{"compound": "a-SiO2 with 4.1 OH/nm²", "system": "reaction O-H* + Si(nPr)(OMe)3 → O-Si(nPr)(OMe)2* + MeOH (first ligand exchange), 1.45 nm² surface cell", "method": "transition-state theory on HSE06-D3(BJ)//r²SCAN+rVV10", "remark": "r2SCAN+rVV10 missed its lab check on barriers; one patch of a glass that a learned potential made", "log10 of the rate constant in s⁻¹ from the adsorbed state at 100 °C": -8.1, "log10 of the rate constant in s⁻¹ from the adsorbed state at 200 °C": -3.7, "log10 of the rate constant in s⁻¹ from the adsorbed state at 300 °C": -0.8, "log10 of the rate constant in s⁻¹ from the adsorbed state at 400 °C": 1.2}
{"compound": "bare Ru(0001)", "system": "reaction RuO4 → RuO3* + O* at a full inhibitor layer of iodoethane (bound by EtI → C2H4* + I* + ½ H2; 2.5 per nm²), less one molecule per cell,, 1.57 nm² cell", "method": "r²SCAN+rVV10", "shorter of the two reacting Ru-O distances at the TS [Å]": 2.05, "larger reactive Ru-O separation at the transition state [Å]": 2.50}
{"compound": "amorphous In-Ga-Zn oxide (In:Ga:Zn = 1:1:2)", "system": "O atom (bonded to 1 In and 2 Ga; 3.17 Å from the defect) at interstitial H (charge +1; as a hydroxyl; nearest metals In at 2.5 Å, Zn at 2.5 Å, In at 2.7 Å, In at 2.7 Å and Zn at 2.7 Å)", "method": "LAK on r²SCAN geometries", "remark": "such values missed their lab check; a learned potential made the glass", "¹⁷O quadrupole coupling C_Q (eQV_zz/h) [MHz]": 5.20}
{"compound": "fcc Pb", "system": "grain-boundary-free, perfectly rough surfaces (p = 0), orientationally averaged", "method": "PBEsol + a Boltzmann size-effect model", "remark": "not checked against measurements; the lattice has imaginary phonons at 295 K in one or more functionals", "line resistivity at 295 K (5 nm CD, aspect ratio 1) [μΩ·cm]": 26.5, "line resistivity at 295 K (10 nm CD, aspect ratio 1) [μΩ·cm]": 18.6, "line resistivity at 295 K (20 nm CD, aspect ratio 1) [μΩ·cm]": 14.6, "line resistivity at 295 K (50 nm CD, aspect ratio 1) [μΩ·cm]": 12.4}
{"compound": "amorphous Al2O3/amorphous InGaZn4O7 heterostructure", "system": "O atom (bonded to 1 H at 0.98 Å, 1 Al at 1.92 Å and 1 Zn at 2.07 Å; bonded to the added H; 0.1 Å into the amorphous InGaZn4O7 from the interface) at C on O's site with added H (charge +4; spin moment 1 μB; 1.6 Å into the amorphous InGaZn4O7 from the interface) in a stack", "method": "r²SCAN ΔSCF on HSE06 geometries", "remark": "atoms' shifts narrowly missed their lab check; one small model of the interface; the mean of any spin-split line; includes a wider rearrangement of the stack; a lower structure may be missing", "O 1s XPS peak shift toward higher binding energy from the average position inside the amorphous InGaZn4O7 before the defect is introduced [eV]": 2.48}
{"compound": "gas-phase reaction Pt(acac)2 → Pt(acac) + acac", "system": "acac: acetylacetonato", "method": "a collision-limit estimate on CCSD(T)//PBE0-D3(BJ)", "remark": "not checked against measurements", "log10 of an upper bound on the high-pressure rate constant in s⁻¹ at 200 °C": -29.3, "log10 of an upper bound on the high-pressure rate constant in s⁻¹ at 300 °C": -20.3, "log10 of an upper bound on the high-pressure rate constant in s⁻¹ at 400 °C": -13.9}
{"compound": "dissociation of adsorbed SiBr2Cl into SiBr2* and Cl* on Si-terminated C54 TiSi2(111)", "method": "optB88-vdW//rev-vdW-DF2", "remark": "the same calculation in rev-vdW-DF2 missed its lab check", "energy barrier for the surface reaction from the adsorbed initial state [eV]": 0.21}
{"compound": "CH3CO* fragmentation step giving CH3* + CO* on an Rh(111) slab", "method": "RPBE//rev-vdW-DF2", "energy barrier for the surface reaction from the adsorbed initial state [eV]": 1.25}